formula	system	theory	remark	result
the aqueous cleavage of the W-O bond of WO2(OH)-OWO2OH (a cluster model of WO3) by HF with H3O⁺	3 further explicit waters, etchant at 1 mol/L, its parts already together, a path on which the metal first binds the new group	ωB97M-V/C-PCM//B3LYP-D4	this method missed its lab check; no saddle was found, so a constrained structure stands in for it; includes the metal's uptake of water; the metal may hold too few waters; forms with a further bridge, which can be much lower, were left out	G(TS2) − G(separated reactants) for the W–O bond-breaking step at 25 °C -27.9 kJ/mol
Si–H bond of SiH(GeH3)2–H, a SiGe cluster model, cleaved by water with NH3 assisting, in water	3 additional explicit H₂O, etchant at 1 mol L⁻¹, associative reaction path	ωB97M-V/C-PCM//B3LYP-D4	this method missed its lab check; no saddle was found, so a constrained structure stands in for it	G(TS2) − G(separated reactants) for the Si–H bond-breaking step at 25 °C 110.0 kJ/mol
Si–Si bond rupture by HF in an aqueous medium for silicon modeled as SiH3-SiH3	4 additional explicit H₂O, etchant at 1 mol L⁻¹, associative reaction path	ωB97M-V/C-PCM//B3LYP-D4	this method missed its lab check; a structure keeps a stray imaginary mode	ΔG‡ measured from the separated reactants at 25 °C (TS2: Si–Si scission and H transfer) 106.7 kJ/mol
the aqueous cleavage of the Al-P bond of Al(OH)2(H2O)-PH2 (a cluster model of AlP) by acid hydrolysis with H3O⁺	3 further explicit waters, etchant at 1 mol/L, hydrolysis	DLPNO-CCSD(T)/CBS//B3LYP-D4 plus ωB97M-V/SMD solvation	this method missed its lab check; in ωB97M-V/SMD it lies below a neighboring minimum, so is no barrier from that side; includes the metal's uptake of water; the metal may hold too few waters	G(TS2) − G(separated reactants) for the Al–P bond-breaking step at 25 °C -61.3 kJ/mol
aqueous cleavage of the Si-O bond of Si(OH)3-OB(OH)3⁻ (a cluster model of borosilicate glass) by F⁻ with NH4⁺	3 extra explicit H2O, [preassociated etchant] = 1 M, associative mechanism	r2SCAN-D4/SMD//B3LYP-D4	this method missed its lab check; in ωB97M-V/SMD it lies below a neighboring minimum, so is no barrier from that side	Gibbs free energy change from the isolated reactants to the second transition state (hydrogen transfer) at 25 °C 25.3 kJ/mol
aqueous HCl attack on the Sn-O bond joining Sn(OH)3 and OIn(OH)2(H2O) in a cluster model of an In/Ga/Zn/Sn oxide like IGZO or ITO	3 extra explicit H2O, [preassociated etchant] = 1 M, via initial coordination of the entering group to the metal	PBE0-D3(BJ)/SMD//B3LYP-D4	this method missed its lab check; includes the metal's uptake of water; the metal may hold too few waters; forms with a further bridge, which can be much lower, were left out	G(TS2) − G(separated reactants) for the Sn–O bond-breaking step at 25 °C -80.3 kJ/mol; Gibbs free energy of the product complex relative to the separated reactants at 25 °C -98.4 kJ/mol
rupture of the Si-N bond between SiF2 and NH in ring SiF2NH(SiH2NH) (cluster model of silicon nitride) by HF with H3O⁺ in water	3 extra explicit H2O, [preassociated etchant] = 1 M, associative mechanism	ωB97M-V/C-PCM//B3LYP-D4	this method missed its lab check; in ωB97M-V/SMD it lies below a neighboring minimum, so is no barrier from that side; a structure keeps a stray imaginary mode	G(TS2) − G(separated reactants) for the Si–N bond-breaking step at 25 °C -79.6 kJ/mol
Ge–Se oxidation by Br2(aq) in GeSe modeled as the GeH2(OH)-SeGeH3 cluster	reactants plus 3 explicit H2O, etchant conc. 1 M, multistep oxidative route	PBE0-D3(BJ)/SMD//B3LYP-D4	this method missed its lab check; no saddle was found, so a constrained structure stands in for it	Gibbs energy of the second transition state relative to the separated reactants (Ge-O forms, Ge-Se breaks and Br-Br breaks, 25 °C) -16.5 kJ/mol
the aqueous cleavage of the Sn-O bond of Sn(OH)3-OSi(OH)3 (a cluster model of a silicate of Sn) by HF2⁻	3 further explicit waters, etchant at 1 mol/L, a path on which the metal first binds the new group	LC-ωPBE-D3(BJ)/SMD//B3LYP-D4	this method missed its lab check; includes the metal's uptake of water; the metal may hold too few waters; forms with a further bridge, which can be much lower, were left out	relative free energy ΔG of transition state 2 (Sn–F bond making accompanied by 2 H transfers) at 25 °C with the separated reactants taken as zero -28.2 kJ/mol; free energy of intermediate 2, with the bond unbroken and a new non-aqua ligand on the metal centre, relative to the isolated reactants at 25 °C -69.5 kJ/mol; ΔG‡ for Sn-O bond cleavage via TS3 measured from the separated reactants at 25 °C -47.4 kJ/mol
wet-etch scission of the Si-O bond in the silicon oxynitride cluster Si(NH2)2(OH)-OSiH3 by HF plus HCl	3 extra explicit H2O, [preassociated etchant] = 1 M, associative mechanism	ωB97M-V/SMD//B3LYP-D4	this method missed its lab check; in ωB97M-V/SMD it lies below a neighboring minimum, so is no barrier from that side	Gibbs free energy change from the isolated reactants to the second transition state (hydrogen transfer) at 25 °C -47.7 kJ/mol; relative Gibbs energy of TS5 (H transfer, 25 °C, separated reactants = 0) -92.3 kJ/mol; Gibbs free energy of TS6 relative to the free reactants at 25 °C (H transfer) -83.0 kJ/mol
the aqueous oxidation of the Si-C bond of SiF3-CH2SiH3 (a cluster model of SiC or SiCO) by H2O2 with F⁻	3 further explicit waters, etchant at 1 mol/L, its parts already together, multistep oxidation	r2SCAN-D4/SMD//B3LYP-D4	this method missed its lab check; in ωB97M-V/SMD it lies below a neighboring minimum, so is no barrier from that side	relative free energy ΔG of transition state 2 (Si–O bond making accompanied by 2 H transfers) at 25 °C with the separated reactants taken as zero 31.2 kJ/mol
Si–N bond-breaking reaction of Si(NH2)(OH)2-NH2 (a cluster representing silicon nitride) with F⁻ and NH4⁺ in water	3 extra explicit H2O, [preassociated etchant] = 1 M, associative mechanism	ωB97M-V/SMD//B3LYP-D4	this method missed its lab check; in ωB97M-V/SMD it lies below a neighboring minimum, so is no barrier from that side	Gibbs free energy change from the isolated reactants to the second transition state (hydrogen transfer) at 25 °C 27.3 kJ/mol
H3PO4 attack on a Si(OH)3-OSi(OH)3 cluster representing SiO2 with Si–O bond rupture in aqueous medium	no additional explicit waters, 1 M etchant, associative pathway	LC-ωPBE-D3(BJ)/SMD//B3LYP-D4	this method missed its lab check; the vibrations don't confirm a saddle	G(TS2) − G(separated reactants) for the Si–O bond-breaking step at 25 °C 67.2 kJ/mol
aqueous cleavage of the Si-O bond of Si(OH)2F-OH by F⁻ with NH4⁺	3 extra explicit H2O, [preassociated etchant] = 1 M, associative mechanism	ωB97M-V/C-PCM//B3LYP-D4	this method missed its lab check; in ωB97M-V/SMD it lies below a neighboring minimum, so is no barrier from that side	G(TS2, 2 H transfers) − G(separated reactants) at 25 °C 38.1 kJ/mol
the aqueous cleavage of the Ge-Si bond of Ge(SiH3)2F-SiH3 (a cluster model of SiGe) by OH⁻	3 further explicit waters, etchant at 1 mol/L, associative path	LC-ωPBE-D3(BJ)/SMD//B3LYP-D4	this method missed its lab check; no saddle was found, so a constrained structure stands in for it	G(TS2) − G(separated reactants) for the Ge–Si bond-breaking step at 25 °C 107.4 kJ/mol
wet-chemical scission of the titanium silicate model compound Ti(OSiH3)2(OH)–OSiH3 at its Ti–O linkage by HF combined with H3O⁺ in aqueous medium	3 extra explicit H2O, [preassociated etchant] = 1 M, via initial coordination of the entering group to the metal	PBE0-D3(BJ)/SMD//B3LYP-D4	this method missed its lab check; in ωB97M-V/SMD it lies below a neighboring minimum, so is no barrier from that side; includes the metal's uptake of water; the metal may hold too few waters; forms with a further bridge, which can be much lower, were left out	Gibbs free energy change from the isolated reactants to the second transition state (hydrogen transfer) at 25 °C -16.2 kJ/mol
In–Sb oxidation by Br2(aq) in InSb modeled as the InCl2(H2O)-SbH2 cluster	reactants plus 3 explicit H2O, etchant conc. 1 M, multistep oxidative route	r2SCAN-D4/SMD//B3LYP-D4	this method missed its lab check; the vibrations don't confirm a saddle; includes the metal's uptake of water; the metal may hold too few waters	G(TS2) − G(separated reactants) for the In–Sb bond-breaking step at 25 °C -161.6 kJ/mol
aqueous WO2(OH)-OWO2OH + F⁻ reaction (W–O cleavage, WO3 cluster model)	1 further explicit water, [etchant] = 1 M, path with the metal binding the incoming group first	ωB97M-V/C-PCM//B3LYP-D4	this method missed its lab check; in ωB97M-V/SMD it lies below a neighboring minimum, so is no barrier from that side; includes the metal's uptake of water; the metal may hold too few waters; with so few waters the separated reactants lie too high, so the etchant seems too reactive; forms with a further bridge, which can be much lower, were left out	Gibbs energy of the second transition state relative to the separated reactants (W-O forms, W-O breaks and H transfer, 25 °C) -101.7 kJ/mol
HF2⁻-mediated Si–O bond scission in the SiO2 model cluster Si(OH)2F-OSiH3 in water	4 additional explicit H₂O, etchant at 1 mol L⁻¹, associative reaction path	PBE0-D3(BJ)/SMD//B3LYP-D4	this method missed its lab check; in ωB97M-V/SMD it lies below a neighboring minimum, so is no barrier from that side	Gibbs free energy change from the isolated reactants to the second transition state (hydrogen transfer) at 25 °C 30.3 kJ/mol
hydrolysis of the Si–C bond of Si(CH3)(OH)2-CH3 (a low-k organosilicate cluster model) in aqueous solution	3 further explicit H2O molecules, in water alone, dissociative path	ωB97M-V/SMD//B3LYP-D4	this method missed its lab check; no saddle was found, so a constrained structure stands in for it	relative free energy of TS2 at 25 °C (Si-O bond formation, separated reactants taken as zero) 114.7 kJ/mol
aqueous cleavage of the Al-N bond of Al(OH)2(H2O)-NHAl(OH)2(H2O) (a cluster model of AlN) by oxalic acid	3 additional explicit waters, etchant concentration 1 mol/L, via initial coordination of the entering group to the metal	r2SCAN-D4/SMD//B3LYP-D4	this method missed its lab check; no saddle was found, so a constrained structure stands in for it; includes the metal's uptake of water; the metal may hold too few waters; forms with a further bridge, which can be much lower, were left out	relative free energy of TS2 at 25 °C (Al-O bond formation, separated reactants taken as zero) -36.0 kJ/mol
aqueous cleavage of the Si-O bond of Si(OH)3-OC(O)CH3 (a cluster model of deposited SiO2) by water (helped by H3PO4)	3 additional explicit H₂O, etchant at 1 mol L⁻¹, associative reaction path	ωB97M-V/C-PCM//B3LYP-D4	this method missed its lab check; in ωB97M-V/SMD it lies below a neighboring minimum, so is no barrier from that side	Gibbs free energy change from the isolated reactants to the second transition state (hydrogen transfer) at 25 °C 40.3 kJ/mol
the aqueous cleavage of the Si-O bond of Si(OH)3-OC2H5 (a cluster model of deposited SiO2) by water	3 further explicit waters, in pure water, associative path	ωB97M-V/C-PCM//B3LYP-D4	this method missed its lab check; in ωB97M-V/SMD it lies below a neighboring minimum, so is no barrier from that side	G(TS2, 2 H transfers) − G(separated reactants) at 25 °C 96.7 kJ/mol; ΔG‡ of TS3 (step with 2 H transfers) with respect to the separated reactants at 25 °C 99.7 kJ/mol; TS4 Gibbs energy ΔG referenced to the separate reactants at 25 °C (Si–O bond rupture) 54.6 kJ/mol
neutral aqueous hydrolysis of GeH2(SiH3)–SiH3 (a cluster mimicking SiGe) at the Ge–Si bond	model with 6 extra explicit waters, reacting directly in pure water without forming an adduct	ωB97M-V/SMD//B3LYP-D4	this method missed its lab check; in ωB97M-V/SMD it lies below a neighboring minimum, so is no barrier from that side	G(TS2, 2 H transfers) − G(separated reactants) at 25 °C 178.4 kJ/mol
aqueous SiH2(GeH3)-GeH3 + F⁻ reaction (Si–Ge cleavage, SiGe cluster model)	6 additional explicit H₂O, etchant at 1 mol L⁻¹, associative reaction path	LC-ωPBE-D3(BJ)/SMD//B3LYP-D4	this method missed its lab check; no saddle was found, so a constrained structure stands in for it	G(TS2) − G(separated reactants) for the Si–Ge bond-breaking step at 25 °C 92.0 kJ/mol; Gibbs free energy of TS3 (Si-O bond formation) relative to the separated reactants at 25 °C 93.4 kJ/mol
HF attack on a SiF3-NHSi(CH3)3 cluster representing SiCN with Si–N bond rupture in aqueous medium	3 additional explicit H₂O, etchant at 1 mol L⁻¹, associative reaction path	r2SCAN-D4/SMD//B3LYP-D4	this method missed its lab check; in ωB97M-V/SMD it lies below a neighboring minimum, so is no barrier from that side	Gibbs free energy change from the isolated reactants to the second transition state (hydrogen transfer) at 25 °C -6.9 kJ/mol
Si-Si bond scission of the silicon model cluster SiH3-SiH3 by F⁻ in water	1 extra explicit H2O, 1 M etchant, associative mechanism	ωB97M-V/SMD//B3LYP-D4	this method missed its lab check; no saddle was found, so a constrained structure stands in for it; in ωB97M-V/SMD it lies below a neighboring minimum, so is no barrier from that side; with so few waters the separated reactants lie too high, so the etchant seems too reactive	relative Gibbs energy of TS2 (Si-Si cleavage, 25 °C, separated reactants = 0) 37.6 kJ/mol
H2O2-induced Hf–N bond breaking without O–O dissociation at an oxidized hafnium nitride surface in water (cluster model: Hf(OH)3-NHHf(OH)3)	3 additional explicit waters, etchant concentration 1 mol/L, via initial coordination of the entering group to the metal	PBE0-D3(BJ)/SMD//B3LYP-D4	this method missed its lab check; in ωB97M-V/SMD it lies below a neighboring minimum, so is no barrier from that side; includes the metal's uptake of water; the metal may hold too few waters; forms with a further bridge, which can be much lower, were left out	Gibbs free energy change from the isolated reactants to the second transition state (hydrogen transfer) at 25 °C -138.0 kJ/mol; ΔG(separated reactants → H-transfer TS3) at 25 °C -163.9 kJ/mol